DFT results

At the r²SCAN level, hydrogen interstitial (H_i) in a-In-Ga-Zn-O with In:Ga:Zn = 3:2:1 (N = 174 atoms, sample 3) (remark: a learned potential made the glass; not checked against measurements; the RPA puts such levels lower in energy) shows a transition level below conduction band (+1/-1, between each charge's most stable site, counting only the hydride at -1) of -1.27 eV and a transition level below conduction band (+1/-1, between each charge's most stable site) of -1.02 eV.

According to r2SCAN ΔSCF, an In atom (neighbours O at 2.15, 2.18, 2.19 and 2.42 Å; H at 1.80 Å; nearest metal In at 3.19 Å; 1.8 Å from the defect) at an O vacancy holding two H (charge +2; as one H on metal and a hydroxyl; the missing O was bonded to 4 In; nearest metals In at 2.0 Å, In at 2.3 Å, In at 2.4 Å, In at 3.0 Å and In at 3.7 Å) in glassy In2O3 (remark: not checked against measurements; a learned potential made the glass; without the cell's charged background, about 0.2 eV higher per unit of positive charge) has a core-level In 3d binding-energy shift (relative to its element's mean in the defect-free film) of 0.32 eV.

According to DFT-LDA, titanium-doped HfO2 in the polar Pca2_1 phase, Ti on 6.25% of cation sites (biaxially strained (+1%) (111) film, single Hf30Ti2O64 SQS, coherent polarization reversal by exchange of the polar and nonpolar spacer layers) (remark: not checked against measurements) has a switching barrier of 96.0 meV per formula unit, an energy of the reversed state relative to the start, with the dopants left in place of 0.0 meV per formula unit and a spontaneous polarization (half the charge switched along c) of 54.8 μC/cm².

At the RPBE//r2SCAN+rVV10 level, the etch step (*O)3SiF + HF(g) → (*O)2SiF2 + *OH (HF breaking the Si-O back bond) on (101) surface of α-cristobalite SiO2 with 4.9 fluorine atoms per square nanometer (simulation cell of 1.63 nm²) (remark: not checked against measurements) shows an adsorption energy before reaction (negative if bound) of 0.09 eV, a reaction energy (from the separated reactants to the product) of 0.66 eV and a reaction energy (from the separated reactants to the product, at the best site found) of -0.03 eV.

According to rev-vdW-DF2, the SiClF2/TiSi2(021) adsorption system (C49 phase, Si outermost layer, axes ordered a < c < b) has a net Bader charge on the adsorbate of -0.34 e, a work function change on adsorption (one adsorbate per 1.36 nm²) of 0.19 eV and a highest harmonic wavenumber of the adsorbate of 873 cm-1.

At the r2SCAN+rVV10 level, the band of the antisymmetric deformation of CH3 bonded to Al (4 modes per cell) at the reacting site after the step Si-H* + AlMe3 → Si-AlMe2* + CH4 on (2×1)-reconstructed Si(100) surface with each dimer atom capped by a single H (in-plane cell area of 1.2 nm²) (remark: the product may have lower forms) shows a harmonic wavenumber of the band's lowest mode of 1421 cm-1 and a harmonic wavenumber of the band's highest mode of 1435 cm-1.

According to LAK on r2SCAN geometries, an H atom (neighbours In at 1.89 Å (which has 5 O), In at 2.04 Å (5 O); nearest O at 2.42 and 2.49 Å) at interstitial H (charge -1; as H on metal; nearest metals In at 1.9 Å, In at 2.0 Å, Ga at 2.7 Å, Ga at 2.8 Å and Zn at 3.0 Å) in amorphous InGaZnO4 generated with a cooling rate of 3 K/ps (remark: such values missed their lab check, which had only other elements; a learned potential made the glass; usually not the lowest form at this charge) has a quadrupole coupling C_Q of ²H of 0.036 MHz and a field-gradient asymmetry η of 0.66.

According to B2GP-PLYP-D3(BJ)//ωB97X-D3(BJ), the gas-phase dipolar dissociation e⁻ + Pt(CO)2(OH2) → Pt(CO)(OH2)⁻ + CO⁺ + e⁻ (remark: not checked against measurements) has a thermochemical threshold energy at 0 K of 14.46 eV.